[r2SCAN+rVV10] Na₈SnO₆ (R3̄) (remark: the crystal is unstable): upper limit of the electrochemical stability window vs. Na = 1.42 V, reduction limit V_red (vs. Na) = 0.69 V, electrochemical window width versus sodium = 0.73 V